Computed values

added Co atom in a-GeSe, mean over cells' lowest sites by PBEsol on r²SCAN geometries (remark: not checked against measurements; a learned potential made the glass; an electronic state is unsure; charge or spin leaves the guest in some cells) -> (+1/0) thermodynamic transition level above the valence band edge 0.45 eV
pristine Cu(100) surface, reaction WCl5 → WCl4* + Cl* (dissociative adsorption), 1.01 nm² cell by RPBE//r²SCAN+rVV10 (remark: not checked against measurements) -> pre-reaction adsorption energy, negative when bound -0.68 eV, energy change on going from the separated reactants to the product -0.60 eV, ΔE_rxn from the separated reactants to the product, at the most favourable site found -0.93 eV
the reaction Ir(MeCp)(cod)* + O* → Ir(cyclo[C(CH2)CHCHCHCH])(cod)* + OH* on Ir(111) precovered with 7.4 O per nm², 1.61 nm² cell, cod: 1,5-cyclooctadiene by RPBE//rev-vdW-DF2 (remark: the barrier may be too high, as the path starts above the reactants' lowest state; it binds differently on the clean surface; the clean surface's cell may differ in width) -> transition-state energy relative to that on the clean surface, both referenced to the gas phase -0.09 eV
polar orthorhombic (Pca21) HfO2 with Ca on 6.25% of the cation sites and Ta on 12.5% of the cation sites, stress-free, one quasi-random Hf26Ta4Ca2O64 cell by r²SCAN+rVV10 -> effective coordination number of tantalum 6.5, mean bond length of tantalum atoms 2.043 angstrom, effective coordination number of hafnium 6.7, mean bond length of hafnium atoms 2.128 angstrom, effective coordination number of calcium 6.7, mean bond length of calcium atoms 2.284 angstrom
diffusion of the interstitial N along the coincidence interface of C54 TiSi2(001) with bcc Ta(110), matched at 6:15 surface cells, rotated by 10.7°, Ta strained by 1.6% and 0.2%, with a the shortest axis and c the longest by RPBE (remark: the same calculation in r2SCAN missed its lab check; an idealized interface; the defect probably lies lower away from the interface) -> segregation energy relative to the same defect in bulk TiSi2 (negative = favourable) -3.11 eV
Re ad-cluster of 5 atoms on Pt(111), unreacted with the surface by RPBE (remark: the same calculation in r2SCAN+rVV10 missed its lab check) -> energy of the heaped or upright form relative to the flat-lying form -0.59 eV
amorphous SiO2 sandwiched between Mo(110) electrodes with 1.8 additional O atoms/nm², added C atom (bonded to 5 Mo at 1.96 to 2.50 Å; 0.3 Å outside the electrode's outer plane) at interstitial C (0.3 Å outside the electrode's outer plane) in a stack by r²SCAN ΔSCF (remark: atoms' shifts narrowly missed their lab check; one small model of the interface; the stack has a lower, rebuilt form; the oxide's binding energies are probably too high) -> C 1s core-electron binding energy (CEBE) from the Fermi level, with one-line calibration to experiment 282.76 eV
one S atom on free-standing graphene with a six-atom hole (one ring) whose 6 rim atoms each carry one H by rev-vdW-DF2 on r²SCAN+rVV10 geometries (remark: r2SCAN+rVV10 missed the one such barrier measured; partly strain, at r2SCAN+rVV10's lattice constant) -> ETS for permeation (relative to the free atom) -0.56 eV, energy at the highest point of the path through the sheet, relative to an adatom on the pristine sheet 0.28 eV